DFT results

reaction WH2Cp2(g) + 4/17 (CH3)3CNH2(g) → W(s) + 62/17 CH3CCH(g) + 2/17 N2(g) / RPBE//rev-vdW-DF2 (remark: this method missed its lab check, putting depositions too far uphill) / electronic energy of reaction 4.02 eV / free energy change of the reaction at 200 °C, 1 bar of each gas 1.44 eV / free energy change of the reaction at 300 °C, 1 bar of each gas 0.93 eV / free energy change of the reaction at 400 °C, 1 bar of each gas 0.43 eV